Calculated properties

1. K2Te5 [C2/m]: PET-OMAD-S (machine-learned potential) G_Hill 8.88 GPa, Young's modulus E in the Hill approximation 23.13 GPa, isotropic Poisson ratio (VRH) 0.302, v_L (polycrystal) 2.567 km s⁻¹, v_t (polycrystal) 1.366 km s⁻¹, Debye temperature from elastic wave velocities 138.0 K